First-principles data

With r²SCAN+rVV10, we obtain for SnPd₂O₆ (No. 12) a ⟨q_Bader⟩(Pd) of 1.49 e, a ⟨q_Bader⟩(Sn) of 2.50 e and a ⟨q_Bader⟩(O) of -0.91 e.
With r²SCAN+U, we obtain for Fe₂OF₃ (No. 63) a density of states effective mass for electrons of 6.6 m0, an effective conduction band density of states (300 K) of 4.3e+20 cm⁻³, a splitting between the lowest CB and the next like-spin CB of 0.00 eV, an energy separation to the opposite-spin conduction band minimum of 2.55 eV, a mh* of 9.4 m0 and a hole density-of-states effective mass of 16 m0.
With r2SCAN, we obtain for Sn₄Ag₄Sc₃ (No. 71) a density of states at the Fermi level of 0.26 per eV per atom.
Calculations on BiK₃S₃ (No. 198) with r²SCAN+rVV10 yield a VB1–VB2 splitting of 0.00 eV.